Formula & Symmetry & Case & Method & Remark & Highest optical phonon frequency at Γ [cm^-1] \\
\hline
ZrTaSeTe3 & P3m1, #156 & under biaxial strain of -0.5% in the (0001) plane & rVV10 & without LO-TO splitting & 240 \\
Cs3Au2I & Immm & -1% uniaxial strain along [001] & hybrid DFT (HSE06) & without LO-TO splitting & 71 \\